Computed values

Compound	System	Method	Remark	Result
an O vacancy in a stack of orthorhombic Hf0.5Zr0.5O2 between W(001) electrodes	2.0 Å from the electrode's outer plane at interface 1, at a site bonded to 2 Hf + 1 W, 7.5×10¹³ per cm²	LAK	one site in one model; not checked against measurements	ΔEf at the gate-electrode Fermi level, O2 molecules as reference 5.70 eV; E_scav(O), this site → interstitial in the electrode interior (negative = exothermic) 5.70 eV; relocation energy of oxygen from this site to the nearest interface (negative if favorable) 0.94 eV
interstitial O in a stack of amorphous SiO2 between Ru(0001) electrodes with 1.1 more O per nm²	5.8 Å from the electrode's outer plane at interface 1, in the amorphous SiO2, 10.5×10¹³ per cm²	LAK	one site in one model; only one void was searched; not checked against measurements	ΔEf at the gate-electrode Fermi level, O2 molecules as reference 0.45 eV
V_O in TiN(001)/a-HfO2/TiN(001) with 5.2 additional O/nm²	8.0 Å from the electrode's outer plane at interface 2, in the amorphous HfO2, at a site bonded to 4 Hf, 8.6×10¹³ per cm²	DFT-HSE06	one site in one model; only metastable here; includes a wider rearrangement of the stack; not checked against measurements	ΔEf at the gate-electrode Fermi level, O2 molecules as reference 4.84 eV; electrode scavenging energy for this O, substituting an interior N that is pushed to or towards the interface, negative if favorable 5.51 eV; relocation energy of oxygen from this site to the nearest interface (negative if favorable) 3.34 eV
V_O in TiN(001)/a-ZrO2/TiN(001) with 5.2 additional O/nm²	5.9 Å from the electrode's outer plane at interface 2, in the amorphous ZrO2, at a site bonded to 4 Zr, 8.6×10¹³ per cm²	DFT-HSE06	one site in one model; includes a wider rearrangement of the stack; a lone defect's would differ; not checked against measurements	ΔEf at the gate-electrode Fermi level, O2 molecules as reference 3.23 eV; electrode scavenging energy for this O, substituting an interior N that is pushed to or towards the interface, negative if favorable 3.06 eV; energy cost of moving oxygen from this site into an existing nitrogen vacancy in the electrode (negative when favourable) -1.11 eV; relocation energy of oxygen from this site to the nearest interface (negative if favorable) 2.00 eV